Computed values

At the LAK level, ordered In0.25Ga0.25Al0.5Sb (space group P-4m2) (at 3 GPa) shows a volume of 30.6 Å³ per atom. At the r2SCAN+D3(BJ) level, Sr2ZnO3 (space group Pnma) shows a mean electronic relative permittivity of 3.774 and a long-wavelength refractive index (mean over directions) of 1.943. At the GAM level, BaPdPt2O6 (space group Cmmm) shows a density of states within about 0.2 eV of the Fermi level of 0.360 states/eV per atom, a shear modulus (Hill average) of 52.03 GPa, a Young's modulus (Hill average) of 138.5 GPa, a Poisson's ratio (Hill average) of 0.331, a longitudinal speed of sound in a polycrystal of 4.819 km/s and a transverse speed of sound in a polycrystal of 2.423 km/s. At the HSE06 level, HfPdPtAu (space group F222) shows a volume of 16.6 Å³ per atom. At the optB88-vdW level, Zr4CN3 (space group Pmmm) shows a formation energy of -1.77 eV per atom. At the LDA level, TaAlBa2O6 (space group P4/mmm) (remark: doubtful: it includes the strain energy of another functional's geometry) shows a formation energy of -3.37 eV per atom. At the PBEsol level, ordered Cd0.5Mg0.5S0.5Se0.5 (space group Pmn21) shows a mean electronic relative permittivity of 5.418 and a long-wavelength refractive index (mean over directions) of 2.328. According to HSE06, NiCuGe3O8 (space group Cm) (-2.25% biaxial strain in the (100) plane) has a lattice constant a of 9.904 Å, a lattice constant b of 5.530 Å, a lattice constant c of 4.806 Å, a density of 6.003 g/cm³, a mean distance to the nearest neighbour of 1.866 Å and a shortest distance from O to its first shell of neighbours of 1.805 Å. According to HSE06, SnNi6Nb (space group P4/mmm) has a calculated band gap of 0.00 eV. At the r2SCAN level, ordered CaGa2Se3.5S0.5 (space group Pm) shows a density of 4.466 g/cm³, a mean distance to the nearest neighbour of 2.479 Å, a lattice constant a of 6.118 Å, a lattice constant b of 10.63 Å, a lattice constant c of 6.162 Å and a β of the conventional cell of 118.9 °. According to HISS, NiPtCa2Ge2 (space group P-4m2) has a volume of 20.3 Å³ per atom. At the HSE06 level, SnPd2Nb (space group Fm-3m) shows a calculated band gap of 0.00 eV.